DFT results

Crystal; Theory; Remark; Rate per path of descending the step by a hop (25 °C) [s⁻¹]; Rate per path of descending the step by a hop (100 °C) [s⁻¹]; Rate per path of descending the step by a hop (250 °C) [s⁻¹]; Rate per path of descending the step by a hop (400 °C) [s⁻¹]
single Ru adatom at a square-microfaceted A step of Ru(0001) whose edge has Co in every third site; transition-state theory on RPBE with PBEsol's prefactor; "the same calculation in r2SCAN+rVV10 missed its lab check on barriers; functionals disagree on its spin; the added element's arrangement is assumed"; 0.0055; 5.0; 12000; 900000
Al/Al(111), single adatom at a B-type step with alternating Al and Co edge atoms; transition-state theory on RPBE with PBEsol's prefactor; "the same calculation in r2SCAN+rVV10 missed its lab check on barriers; the adatom is metastable, as it's lower once it enters or rearranges the surface; the clean slab's structure differs between functionals; the added element's arrangement is assumed; only a scale, as the barrier is under 3 kT"; 2.4e+12; 2.6e+12; 2.9e+12; 3.1e+12
single Pt adatom at a close-packed step on the V(110) surface; transition-state theory on RPBE with PBEsol's prefactor; "the same calculation in r2SCAN+rVV10 missed its lab check on barriers; the program warned about an electronic state"; 3.3e-08; 0.00029; 9.3; 2900
a single Co adatom at an A step (with a square microfacet) of Mg(0001); transition-state theory on PBEsol with r2SCAN+rVV10's prefactor; "the same calculation in r2SCAN+rVV10 missed its lab check on barriers; the adatom is metastable, as it's lower once it enters or rearranges the surface"; 170; 19000; 4.3e+06; 8.8e+07
isolated Ti(ads) at step B (triangular microfacet) of Rh(111); transition-state theory on RPBE with PBEsol's prefactor; the same calculation in r2SCAN+rVV10 missed its lab check on barriers; 0.47; 170; 140000; 6e+06
single Zr adatom at a close-packed step on the Mo(110) surface; transition-state theory on PBEsol with r2SCAN+rVV10's prefactor; the same calculation in r2SCAN+rVV10 missed its lab check on barriers; 4.3e-12; 2.6e-07; 0.076; 81
single Zn adatom at a type-A step edge (square microfacet) of Pd(111); transition-state theory on RPBE with PBEsol's prefactor; "the same calculation in r2SCAN+rVV10 missed its lab check on barriers; the slab's magnetism may be an artefact"; 5.6e+07; 4.8e+08; 5.5e+09; 2.1e+10
single Co adatom at a type-A step edge (square microfacet) of Zr(0001); transition-state theory on RPBE with PBEsol's prefactor; "the same calculation in r2SCAN+rVV10 missed its lab check on barriers; the program warned about an electronic state; functionals disagree on its spin; the slab's magnetism may be an artefact; the prefactor is assumed, and may be tenfold off"; 3e+06; 5e+07; 1.2e+09; 7e+09
single Ni adatom at a type-A step edge (square microfacet) of Cu(111); transition-state theory on r2SCAN+rVV10; this method missed its lab check on barriers; 38; 5700; 1.7e+06; 4e+07
single Nb adatom at a type-A step edge (square microfacet) of Ni(111); transition-state theory on r2SCAN+rVV10 with RPBE's prefactor; "this method missed its lab check on barriers; the adatom is metastable, as it's lower once it enters or rearranges the surface"; 0.0029; 2.9; 8100; 650000
single Ag adatom at a type-A step edge (square microfacet) of Pt(111); transition-state theory on PBEsol; the same calculation in r2SCAN+rVV10 missed its lab check on barriers; 1.8e+08; 1.1e+09; 8.6e+09; 2.7e+10
isolated Co(ads) at step B (triangular microfacet) of Ir(111); transition-state theory on r2SCAN+rVV10; this method missed its lab check on barriers; 360000; 8.4e+06; 3e+08; 2.2e+09